Computed values

elementary step SiH3F* + * → SiH3* + F* on Mo5Si3(110) with Si termination; RPBE//rev-vdW-DF2 (remark: not checked against measurements); reaction energy (each species adsorbed separately) -0.14 eV
elementary step CH2CN* + * → CHCN* + H* on RuAl(100) with Al termination; optB88-vdW//rev-vdW-DF2 (remark: not checked against measurements); reaction energy (each species adsorbed separately) 0.34 eV
CHOH(ads) → CH(ads) + OH(ads) on RhSi(011) with Si termination, MnP structure type, axes b < a < c; r2SCAN+rVV10//rev-vdW-DF2 (remark: not checked against measurements); reaction energy (each species adsorbed separately) -0.94 eV
elementary step *N(CH3)2 + *CH3OH → *HN(CH3)2 + *CH3O on the Mo(111) surface; rev-vdW-DF2 (remark: not checked against measurements); reaction energy (each species adsorbed separately) -0.50 eV
bare Cu(111), reaction [C6H5S]* + Ru(EtCp)2 → EtCp* + [C6H5S]Ru(EtCp) (Ru(EtCp)2 = bis(ethylcyclopentadienyl)ruthenium) at a full inhibitor layer of benzenethiol (bound by PhSH → C6H5S* + ½ H2; 5.4 per nm²), 1.48 nm² cell; r2SCAN+rVV10 (remark: not checked against measurements; a surface atom is drawn up, over an unknown barrier); reaction energy (from the separated reactants to the separated products) 4.28 eV
Ir(111) with 1.0 Cl/nm² on the terrace, etch step *IrCl2 + *Cl → IrCl3(g) (the Ir is an adatom, and takes Cl from the terrace), periodic surface cell, 1.02 nm² in area; r2SCAN+rVV10 (remark: not checked against measurements; the initial surface has a lower form); reaction energy (to the adsorbed product in its lowest form found) 0.04 eV
a-HfO2 (6.7 OH/nm²), reaction O-H* + Hf(OtBu)4 → O-Hf(OtBu)3* + tBuOH (Hf(OtBu)4 = tetrakis(tert-butoxo)hafnium) at a full inhibitor layer of trimethoxy(propyl)silane (bound by Si(nPr)(OMe)3 + H* → SiC5H13O2* + CH4O; 2.5 per nm²), less one molecule per cell,, 1.19 nm² of surface per supercell; rev-vdW-DF2//r2SCAN+rVV10 (remark: not checked against measurements; one patch of a glass that a learned potential made); reaction energy (from the separated reactants to the adsorbed products) -0.08 eV; reaction energy (from the separated reactants to the separated products) 0.28 eV
amorphous Si2N2O with 1.7 NH2, 3.4 OH and 3.4 NH per nm², reaction N-H* + SnCl4 → N-SnCl3* + HCl, 1.18 nm² cell; ωB97M-V//r2SCAN+rVV10 (remark: not checked against measurements; its edge-sharing tetrahedra may be unusually reactive; one patch of a glass that a learned potential made; the slab has a lower form); reaction energy (from the separated reactants to the separated products) 0.00 eV
CoSi2(111) (clean, Si-Co-Si termination), etch step XeF2(g) → F (on 1 Si) + XeF (on 1 Si) (XeF2 breaking its Xe-F bond), periodic surface cell, 1.10 nm² in area; rev-vdW-DF2//r2SCAN+rVV10 (remark: not checked against measurements); reaction energy (from the separated reactants to the product) -2.70 eV
amorphous TiO2 with 4.1 OH per nm², reaction O-H* + HfCp(OMe)3 → O-Hf(OMe)3* + CpH (HfCp(OMe)3 = (cyclopentadienyl)trimethoxohafnium), 1.46 nm² cell; optB88-vdW//r2SCAN+rVV10 (remark: not checked against measurements; one patch of a glass that a learned potential made); reaction energy (from the separated reactants to the adsorbed products) -1.89 eV; reaction energy (from the separated reactants to the separated products) -1.41 eV; desorption energy of the gaseous product 0.47 eV
bare C54-TiSi2(001), reaction Ru(dmpd)2 → Ru(dmpd)* + dmpd* (with further changes of bonds; Ru(dmpd)2 = bis(2,4-dimethylpentadienyl)ruthenium), 1.57 nm² cell; r2SCAN+rVV10 (remark: not checked against measurements; other bonds change too; the slab has a lower form); reaction energy (from the separated reactants to the adsorbed products, with the surface annealed) -3.52 eV
vitreous La2Si2O7, reaction La-O + H2O → La-OH + H-O of one molecule with one La-O bond, breaking one 2.16 Å bond, chosen for its low saddle-point energy, between an attacked La with 6 O ligands and a leaving O linking 3 La at 127° and 138° to the bond; PBE0-D3(BJ) on r2SCAN+rVV10 geometries (remark: the same calculation in r2SCAN+rVV10 missed its lab check on reaction energies; a learned potential made the glass; other bonds change too; the search is unsure in glasses with a metal; the attacked bond doesn't fully break); reaction energy (from the free gas and the empty glass, negative if favourable) -0.94 eV